Computed values

Q: What does PBE0-D3(BJ) on r2SCAN+rVV10 geometries give for the reaction Si-O + HF → Si-F + H-O of one molecule with one Si-O bond in organosilica glass (SiCOH) with Si:CH3 = 3:2 (model composition Si₂₇C₁₈O₄₅H₅₄) (at a typical Si–O–Si linkage of 148°, breaking bond 1.63 Å, target Si bonded to 3 O and 1 C, leaving O to 2 Si) (remark: the glass is a bond-switching model; the highest of 2 saddles)?
A: The calculated gamma-point energy gap of the simulation cell at the TS geometry is 7.86 eV.

Task: estimate the PBE0-D3(BJ) on r2SCAN+rVV10 geometries result for the reaction Si-O + NH3 → Si-NH2 + H-O of one molecule with one Si-O bond in Al₂SiO₅ in non-crystalline form (breaking one 1.6 Å bond picked to give a low-energy product, where the target Si has 4 bonds to O and the outgoing O has 1 to Si and 1 to Al, meeting at 156°) (remark: a learned potential made the glass).
Answer: calculated HOMO–LUMO gap at Γ of the initial molecule-free cell 6.47 eV, calculated reactant-state energy gap of the cell at the Gamma point (molecule alongside) 6.64 eV and calculated band gap E_g of the simulation cell (Γ point, product) 6.27 eV